Computed values

At the vdW-DF-C09 level, a (11-20)-oriented surface of NiCoIn2Sb2 [R3m, no. 160] (film 6.5 angstroms in thickness) shows a density of states within about 0.2 eV of the Fermi energy of 0.780 states/eV per atom.

According to HSE06+D3(BJ), a two-dimensional crystal of AgBrCl [Cm, no. 8] (layer count 2) has a density of states within about 0.2 eV of the Fermi energy of 0.592 states/eV per atom.

At the r²SCAN level, the (010) surface of Pd4CuSn [C2/m] (8.6 Å film) shows a density of states within about 0.2 eV of the Fermi energy of 0.409 states/eV per atom.

At the PBEsol level, the (100) surface of Zr3FeCu [C2/m] (3.9 Å film) shows a density of states within about 0.2 eV of the Fermi energy of 1.223 states/eV per atom.

According to HSE06, a (110)-oriented surface of Zn4Au5Hf [P4/mmm, no. 123] (film 8.8 angstroms in thickness) has a density of states within about 0.2 eV of the Fermi energy of 0.338 states/eV per atom.

According to r²SCAN, a (110)-oriented surface of FeWV2 [Fm-3m, no. 225] (film 6.2 angstroms in thickness) (remark: doubtful) has a density of states within about 0.2 eV of the Fermi energy of 0.759 states/eV per atom, a spin polarisation near the Fermi level of -22.01 % and a max. atomic spin moment ms of 2.737 μB.

According to r²SCAN, a (10-10)-oriented surface of CrTaN [P31m, no. 157] (film 17.5 angstroms in thickness) (remark: doubtful: a missing or small moment may come from starting with too little spin, or none) has a density of states within about 0.2 eV of the Fermi energy of 0.693 states/eV per atom.

According to r2SCAN+D3(BJ)-ATM, a (11-20)-oriented surface of Cd2Th [P6/mmm, no. 191] (film 10.0 angstroms in thickness) (remark: doubtful) has a density of states within about 0.2 eV of the Fermi energy of 0.797 states/eV per atom.

At the LDA level, a (11-20)-oriented surface of TiW2SiC4 [P3m1, no. 156] (film 6.4 angstroms in thickness) (remark: doubtful: the cells may differ in a second way, such as a distortion that only some of them made, so their differences needn't come from the stated change) shows a density of states within about 0.2 eV of the Fermi energy of 0.315 states/eV per atom.

At the HSE12 level, a (010)-oriented surface of Zn3Au2Y3 [Cmcm, no. 63] (film 10.3 angstroms in thickness) shows a density of states within about 0.2 eV of the Fermi energy of 0.493 states/eV per atom.

At the PBEsol level, the (11-20) surface of Nb4NiInC2 [P-6m2] (4.7 Å film) (remark: doubtful) shows a density of states within about 0.2 eV of the Fermi energy of 0.764 states/eV per atom.

According to PBEsol, a (110)-oriented surface of CoMnCrSi [F-43m, no. 216] (film 5.9 angstroms in thickness) (remark: doubtful) has a density of states within about 0.2 eV of the Fermi energy of 0.990 states/eV per atom, a spin polarisation near the Fermi level of 17.99 % and a max. atomic spin moment ms of 2.853 μB.

At the HISS level, a (110)-oriented surface of orthorhombic PdGe (film 9.1 angstroms in thickness) shows a density of states within about 0.2 eV of the Fermi energy of 0.238 states/eV per atom.

At the HSE06 level, the (11-20) surface of Zr2GaN [R3m] (8.1 Å film) shows a density of states within about 0.2 eV of the Fermi energy of 0.461 states/eV per atom.

According to PBEsol, PtCoFe2 [I-4m2, no. 119] has a density of states within about 0.2 eV of the Fermi energy of 0.955 states/eV per atom, a mean Fermi velocity ⟨vF⟩ of 2.892 10⁵ m/s, a spin polarisation near the Fermi level of -46.99 %, a modulus of rigidity (Hill average) of 68.21 GPa, a Hill Young's modulus EH of 185.0 GPa and an elastic stiffness coefficient c11 of 262.4 GPa.

According to LDA, a (101)-oriented surface of AgPt4 [I4/m, no. 87] (film 9.9 angstroms in thickness) has a density of states within about 0.2 eV of the Fermi energy of 1.505 states/eV per atom.

At the HSE06 level, the (101) surface of RhAl8 [I4/mmm] (10.7 Å film) shows a density of states within about 0.2 eV of the Fermi energy of 0.336 states/eV per atom.

According to r2SCAN+SOC, a (110)-oriented surface of AlZn4La5 [P4/mmm, no. 123] (film 10.4 angstroms in thickness) has a density of states within about 0.2 eV of the Fermi energy of 0.901 states/eV per atom.

According to r2SCAN+D3(BJ), Pd2NbZr3 [P4/mmm, no. 123] has a density of states within about 0.2 eV of the Fermi energy of 1.046 states/eV per atom.

At the BEEF-vdW level, the (110) surface of CaBi [P4/mmm] (5.2 Å film) shows a density of states within about 0.2 eV of the Fermi energy of 1.223 states/eV per atom.

According to rev-vdW-DF2, a (010)-oriented surface of MoWLa2C3 [Cm, no. 8] (film 5.1 angstroms in thickness) has a density of states within about 0.2 eV of the Fermi energy of 0.479 states/eV per atom.

According to mBEEF, the (010) surface of RuRhPtAl3 [Amm2] (4.2 Å film) has a density of states within about 0.2 eV of the Fermi energy of 0.543 states/eV per atom.

According to PBEsol, the (101) surface of Mg2Au3Bi [P4/mmm] (15.8 Å film) has a density of states within about 0.2 eV of the Fermi energy of 0.372 states/eV per atom.

At the r²SCAN level, a (010)-oriented surface of NiPtGe2 [P2_1/m, no. 11] (film 9.0 angstroms in thickness) shows a density of states within about 0.2 eV of the Fermi energy of 0.472 states/eV per atom.

According to r²SCAN, the (110) surface of ZrTiPdIn [P4mm] (8.5 Å film) has a density of states within about 0.2 eV of the Fermi energy of 1.026 states/eV per atom.

At the optB88-vdW level, a (110) film of CaMgAuIn (about 12 Å thick (on the ordered crystal's own axes), with Al for the outermost In) shows a density of states within about 0.2 eV of the Fermi energy of 0.513 states/eV per atom.

According to HSE06, a (0001)-oriented surface of Pd3Se2 [R32, no. 155] (film 5.2 angstroms in thickness) has a density of states within about 0.2 eV of the Fermi energy of 0.544 states/eV per atom.

At the LDA level, the (110) surface of Mn4FeNi5 [C2/m] (7.7 Å film) shows a density of states within about 0.2 eV of the Fermi energy of 0.803 states/eV per atom, a spin polarisation near the Fermi level of -37.09 % and a max. atomic spin moment ms of 3.972 μB.

According to optB86b-vdW, a (110)-oriented surface of Al3Nb2 [C2/m, no. 12] (film 9.7 angstroms in thickness) has a density of states within about 0.2 eV of the Fermi energy of 0.615 states/eV per atom.

At the r2SCAN+SOC level, a (10-11)-oriented surface of Cu4BaP2 [R-3m, no. 166] (film 3.4 angstroms in thickness) shows a density of states within about 0.2 eV of the Fermi energy of 0.371 states/eV per atom.

At the PBEsol level, the (110) surface of NdCrO4 [I41/amd] (5.1 Å film) shows a density of states within about 0.2 eV of the Fermi energy of 0.909 states/eV per atom, a spin polarisation near the Fermi level of 99.90 % and a max. atomic spin moment ms of 2.992 μB.

At the r²SCAN level, the (001) surface of CaNiSi2 [Cmcm] (3.9 Å film) shows a density of states within about 0.2 eV of the Fermi energy of 0.596 states/eV per atom.